Calculated properties

We ran LDA on Ba-substituted perovskite SrTiO3 (7 Ba on Sr sites per 8 formula units) (one quasi-random supercell, stress: none, space group: R3m, pseudocubic axes: a ≤ b ≤ c) (remark: not checked against measurements; the cell is polar, so this may be a frozen ferroelectric's response; omits the quantum motion that keeps real SrTiO3 non-polar; includes local shifts around the defects) and found that its ionic polarization calculated from formal charges is 16.5 μC/cm2.